Q: What does transition-state theory on r2SCAN+rVV10 give for RuO4 adsorbed on amorphous Al2O3 surface with 7.2 F atoms per nm² (1.11 nm² cell) (remark: not checked against measurements; one patch of a glass that a learned potential made; the slab has a lower form)?
A: The Arrhenius activation energy of molecular desorption at 250 °C is 0.83 eV, the log10 of the attempt frequency for molecular desorption in s⁻¹ at 250 °C is 16.0, the base-10 logarithm of the rate constant for desorption of the intact molecule in s⁻¹ at 150 °C is 6.1, the base-10 logarithm of the rate constant for desorption of the intact molecule in s⁻¹ at 250 °C is 8.0, the base-10 logarithm of the rate constant for desorption of the intact molecule in s⁻¹ at 350 °C is 9.3 and the base-10 logarithm of the rate constant for desorption of the intact molecule in s⁻¹ at 450 °C is 10.2.

Q: What does B2GP-PLYP-D3(BJ)//ωB97X-D3(BJ) give for gaseous Zn(OEt) (name: ethoxozinc) (remark: not checked against measurements)?
A: The vertical ionization energy is 8.27 eV, the vertical EA is 1.39 eV, the adiabatic electron affinity E_ea is 1.65 eV and the vertical detachment energy of the anion is 1.88 eV.

Q: What does scalar-relativistic PBE0 give for an isolated neutral Nb–Mo atom pair (lowest electronic state found, head-on collision, by centre-of-mass energy) (remark: not checked against measurements)?
A: The r_min at 1000 eV is 0.666 Å and the r_min at 3000 eV is 0.4728 Å.

Task: estimate the LAK on r2SCAN geometries result for an O atom (bonded to 1 In and 2 Ga; 2.58 Å from the defect) at an O vacancy holding two H (charge +2; as one H on metal and a hydroxyl; the missing O was bonded to 3 In and 1 Zn; nearest metals In at 2.1 Å, In at 2.1 Å, In at 2.6 Å, Zn at 2.7 Å and Ga at 3.2 Å) in a-InGaZnO4 model prepared by cooling at 3 K/ps (remark: such values missed their lab check; a learned potential made the glass).
Answer: C_Q(¹⁷O) 5.26 MHz

Task: estimate the ωB97M-V/C-PCM//B3LYP-D4 with no outer waters and a literature proton hydration energy result for the reaction [Ge(HO2)(OH)3(H2O)](aq) ⇌ [Ge(HO2)(OH)4]⁻(aq) + H⁺(aq) (ligand, in any protonation state: peroxide) (remark: the same calculation in ωB97M-V/SMD missed its lab check).
Answer: pKa value at 25 °C 2.5

Q: What does DFT-r2SCAN give for the Σ13 (001) twist grain boundary in fcc Ir (remark: not checked against measurements)?
A: The work of separation W_sep to relaxed, clean crystal surfaces is 4.96 J/m2 and the ideal brittle fracture energy of the perfect lattice on the GB planes is 6.34 J/m2.

Task: estimate the binary-encounter-Bethe (BEB) theory on Hartree-Fock orbitals with an ωB97M-V threshold result for gaseous Cr(PF3) (name: (trifluorophosphine)chromium) (remark: not checked against measurements; Hartree-Fock's electronic state may differ from DFT's).
Answer: Maxwell-averaged electron ionisation rate coefficient ⟨σv⟩ at T_e = 2 eV 1.7e-15 m³/s, Maxwell-averaged electron ionisation rate coefficient ⟨σv⟩ at T_e = 3 eV 6.4e-15 m³/s, Maxwell-averaged electron ionisation rate coefficient ⟨σv⟩ at T_e = 5 eV 2.2e-14 m³/s and Maxwell-averaged electron ionisation rate coefficient ⟨σv⟩ at T_e = 10 eV 7.6e-14 m³/s

Task: estimate the ωB97X-D3(BJ) result for gaseous GaMe(OSiMe3)⁻ (singlet, anion of: methyl(trimethylsiloxo)gallium).
Answer: distance from central Ga to ligand C 2.074 Å, distance between Ga and O 1.945 Å and C-Ga-O bond angle 94 degrees